Computed values

Compound; Space group; System; Theory; Remark; Result
SnGe; #38; -1.5% [100] uniaxial strain; DFT-PBEsol; -; "density of states within about 0.2 eV of the Fermi level 0.387 states/eV per atom; uniaxial stress, positive in tension -1.604 GPa"
In₃GaV₄O₁₆; #5; -; LDA+U; doubtful; electron effective mass 1.99 electron masses
Cd2SSe; Fddd; -; SevenNet-0 (machine-learned potential); -; volume 22.3 Å³ per atom
LaBiS; P4/nmm; -; vdW-DF3-opt2; -; calculated band gap 0.00 eV